Calculated properties

| formula | functional | remark | energy of adsorption from the free atom (negative for stable adsorption) [eV] |
|---|---|---|---|
| single Mo atom adsorbed on the Pt(111) surface at a biaxial tensile strain of 3% | DFT (PBEsol) | the same calculation in r2SCAN+rVV10 missed its lab check on metal adatoms | -6.149 |
| single Ge adatom on the Zn(0001) surface | DFT (PBEsol) | not checked against measurements | -3.146 |
| lone Os ad-atom directly on RuAl(110), with no layer in between | r2SCAN+rVV10 | this method missed its lab check on metal adatoms; the slab's magnetism may be an artefact | -6.151 |
| single Co adatom on the Ru(0001) surface alloy with 25 at.% Pb in the outermost layer | r2SCAN+rVV10 | this method missed its lab check on metal adatoms; the adatom is metastable, as it's lower once it enters or rearranges the surface; the slab's magnetism may be an artefact; the added element's arrangement is assumed | -3.550 |